Calculations on ScIn2YN4 in R3m with MACE-MPA-0 (machine-learned potential) yield a lowest optical phonon at the zone centre (negative if imaginary) of 81.21 cm⁻¹.